{"formula": "(111)-oriented β-PbF2 surface", "case": "reaction Pb* + 2 F* + 2 HCOOH(g) → Pb vacancy + Pb(HCOO)2(g) + 2 HF(g) at a top Pb atom (originally bonded to 7 F), surface unit cell of 1.35 nm²", "xc": "ωB97M-V//r2SCAN+rVV10", "remark": "r2SCAN+rVV10 missed its lab check on which materials etch; may include a rearrangement of the surface; the vacancy's form may be peculiar to r2SCAN+rVV10", "total reaction energy per atom removed [eV]": 2.49}
{"formula": "Si(100)-(2×1):F with F–Si–Si–F dimers", "case": "surface F atom (bonded to Si, and to Zr of the adsorbate; level with the adsorbate-free surface's top heavy atom) beside reacted ZrCp(NMe2)3 (split into C9H17FN2Zr (with F from the slab, on F) and C2H6N (on Si)), coverage = 0.85/nm2", "xc": "r2SCAN+rVV10", "remark": "other products may be lower", "d_F-Si [Å]": 1.63, "F(surface)-Zr(adsorbate) bond distance [Å]": 2.66}
{"formula": "non-crystalline HfSiO4", "case": "reaction Hf-O + CH3OH → Hf-OCH3 + H-O of one molecule with one Hf-O bond, reaction at one typical 2.11 Å bond, where the attacked Hf has 6 O ligands and the departing O binds 1 Si and 2 Hf at 92° and 135° to that bond", "xc": "rev-vdW-DF2 on r2SCAN+rVV10 geometries", "remark": "barely checked against measurements; a learned potential made the glass; other bonds change too; probably about 0.2 eV too low, to judge by coupled cluster on molecules; the search is unsure in glasses with a metal; the attacked bond doesn't fully break", "relative TS energy ΔE_TS (w.r.t. the gas-phase reactant and guest-free glass) [eV]": 1.58, "barrier height from the molecule's lowest-energy configuration adjacent to the bond [eV]": 1.02}
{"formula": "V atom inserted into amorphous MoN", "case": "largest interstitial voids as initial sites, relaxed, arithmetic mean over sites", "xc": "DFT-r2SCAN", "remark": "not checked against measurements; a learned potential made the glass", "formation energy in the V-rich limit (bulk V reference) [eV]": -1.13}
{"formula": "a-InGaO (In:Ga = 1:5)", "case": "O atom (neighbours Ga at 1.87 Å (which has 3 O), Ga at 1.89 Å (5 O), In at 2.03 Å (5 O); 2.7 Å from the defect) at an O vacancy holding two H (charge 0; as two H on metals; the missing O was bonded to 3 Ga; nearest metals Ga at 1.9 Å, Ga at 1.9 Å, Ga at 2.1 Å, Ga at 3.1 Å and Ga at 3.6 Å)", "xc": "HSE06 ΔSCF on r2SCAN geometries", "remark": "not checked against measurements; a learned potential made the glass", "O 1s BE shift vs. mean O BE of the defect-free film [eV]": -0.41}
{"formula": "monoclinic hafnium oxide", "sg": "#14", "case": "As_i center, defects of charge +3 at 1×10²⁰ cm⁻³, 300 K, single-mode relaxation time approximation, no scattering by free electrons or holes", "xc": "r2SCAN + T-matrix and Boltzmann transport", "remark": "this method missed its lab check on dopants that give free carriers; the defect's scattering is probably a little low; the host's anharmonic force constants fit less well than usual", "frequency below which phonons carry 50% of the heat [THz]": 2.0, "phonon mean free path Λ corresponding to a normalized cumulative thermal conductivity of 50% [nm]": 42}
{"formula": "zinc-blende InP", "sg": "F-43m", "case": "interstitial Ti, in the lowest form on its migration path", "xc": "DFT-r2SCAN", "remark": "this method missed its lab check", "Ω_rel for q = +4 with E_F at the valence-band maximum [Å³]": 30.4, "relaxation volume in charge state +4 with the Fermi level at the conduction band minimum [Å³]": 85.1}
{"formula": "product complex (PC) for the ligand exchange WOF4(g) + Al(C2H5)3(g) → WO(C2H5)F3(g) + Al(C2H5)2F(g)", "case": "in the singlet electronic state", "xc": "ωB97X-D3(BJ)", "Al-F bond distance (bond that forms during the reaction) [Å]": 1.80, "Mayer bond order for the aluminum–fluorine bond established in the course of the reaction": 0.63}
{"formula": "hexagonal silicon carbide", "sg": "#186", "case": "interstitial B at the threading edge (a-type) dislocation, polytype 4H, 1/3⟨11-20⟩(1-100) slip system, ξ = [0001], minimum-energy core among those found, linear defect density of 1 per 10.1 Å", "xc": "DFT-r2SCAN", "remark": "this method missed its lab check in Si; may not be converged with the cell's size; a better reconstructed core would probably bind less", "defect–dislocation binding energy at midgap E_F, q = 0 at the core and q = +1 in the bulk, positive for attraction [eV]": 8.89, "binding energy to the dislocation in charge state +1 (positive = attractive) [eV]": 8.53, "binding energy to the dislocation in charge state 0 (positive = attractive) [eV]": 10.08, "binding energy to the dislocation in charge state -1 (positive = attractive) [eV]": 10.57}
{"formula": "gas-phase reaction between Ti(CH3)Cl3 and CH3 yielding Ti(CH3)Cl2 and CH3Cl by abstraction", "xc": "PW6B95-D3(BJ)//ωB97X-D3(BJ)", "remark": "the same calculation in ωB97M-V missed its lab check on transition metals' reaction enthalpies", "ΔH_rxn at 298 K [kJ mol⁻¹]": 45.1}
{"formula": "aluminum nitride", "case": "Sc_Al-Zr_Al, charge -1, spin 1, about Cs symmetry, nucleus: N with 2 Al at 1.80 Å, 1 Zr at 2.09 Å and 1 Sc at 2.12 Å, 2.09 Å from the atom with the most spin", "xc": "r2SCAN on HSE06 geometries", "remark": "the sign means little, as η is near 1", "e²Qq/h (¹⁴N) [MHz]": -0.62}
{"formula": "Cu(110) (clean surface)", "case": "ordered monolayer of the carboxylic acid C13H26O2 (R-COOH → RCOO* + ½ H2, R = dodecyl), molecular coverage 4.46 nm⁻², 2 per periodic cell", "xc": "BEEF-vdW on rev-vdW-DF2 geometries", "remark": "not checked against measurements; a thicker slab binds a little more weakly", "per-molecule reaction energy ΔE_r (from the uncoated surface and gaseous reactant, ΔE_r < 0 favorable) [eV]": -1.70}
{"formula": "gallium arsenide", "case": "Te_As-V_Ga, charge 0, spin 1, about C3v symmetry, nucleus: As with 3 Ga at 2.44 to 2.46 Å, with the most spin, mean of 3 alike", "xc": "r2SCAN on HSE06 geometries", "remark": "the ground state is unsure; probably depends on the cell's size; rough, as it's sensitive to the k-mesh", "quadrupole coupling constant e²qQ/h of ⁷⁵As [MHz]": 32.7}
{"formula": "gaseous ScPhCl2", "case": "name: dichloro(phenyl)scandium", "xc": "r2SCAN-D4//ωB97X-D3(BJ)", "remark": "not checked against measurements; an electronic state is unsure", "first vertical ionization energy [eV]": 9.21}
{"formula": "amorphous ZrF4", "case": "reaction Zr(hfac)2* + F* + Hhfac(g) → Zr(hfac)3* + HF(g) at a top Zr atom (originally bonded to 6 F), 1.39 nm² cell", "xc": "rev-vdW-DF2//r2SCAN+rVV10", "remark": "not checked against measurements; a state may be metastable; crowded by its periodic images; one site of one small amorphous model", "reaction energy of ligand uptake [eV]": 0.90}
{"formula": "bare (110)-oriented Mo", "case": "band of the antisymmetric Si-F stretch of F bonded to Mo and Si (one mode per cell) at the reacting site before the step F* + SiF3* → SiF4 (earlier: SiF4 dissociates at its bond to F), 1.1 nm² supercell", "xc": "DFT-PBEsol", "average length of the stretching bonds [Å]": 1.678}